DFT results

DFT-r2SCAN gives F on O's site in amorphous InGaZnO4 of low density (4.75 g/cm³) (remark: a learned potential made the glass; not checked against measurements; the sites that gave a value needn't be typical) a SD over sites of the energy of incorporation from ½F2 into an existing oxygen vacancy (charge +2 before, +1 after, Fermi level at the conduction band edge) of 0.45 eV.